DFT results

LDA gives the (112̄0) surface of ScAlN₂ in P3m1 (10.0 Å film) (remark: doubtful: it includes the strain energy of another functional's geometry) a surface energy γ of 1.74 J/m^2. PBEsol predicts that the (100) surface of Mg₂SnSiN₄ in I4̄ (11.8 Å film) has a ⟨dNN⟩ of 1.868 Å, a z_max − z_min of the slab's atomic positions of 10.87 Å and a shortest interatomic distance of 1.726 Å. GFN1-xTB (tight binding) gives Al₂PAs in Cm a mean atomic volume of 21.4 Å^3/atom. As measured, bulk Cs2O (R-3m) has a band gap of 2.0 eV (approximate). HSEsol predicts that the (112̄0) surface of anti-CdCl2-type caesium oxide (4.1 Å film) has a theoretical bandgap energy of 1.67 eV. r2SCAN predicts that the (111) surface of Ca2Si in Fm-3m (4.1 Å film) has an ionization energy of 2.80 eV. PBEsol predicts that P substituting for Ge (3-fold site) in SnSi2CGe2 in P3m1 (under -2% of biaxial strain in the (0001) plane (on the ordered crystal's own axes), 1 in 8) has an a-axis lattice constant of 3.716 Å, a cell parameter along the c axis of 9.365 Å, an average distance from the impurity site to the 3 nearest atoms of 2.292 Å and a volumetric strain based on volume per atom of -0.416 %. r2SCAN+D3(BJ) gives the point defect Bi_Hf in HfZrS₄ in P2/m (1 in 4) a substitutional energy of 5.58 eV. PBE predicts that CoIr in C2/m has an average bond length from Co to its 12 closest atoms of 2.625 Å and an average bond length from Ir to its 12 closest atoms of 2.630 Å.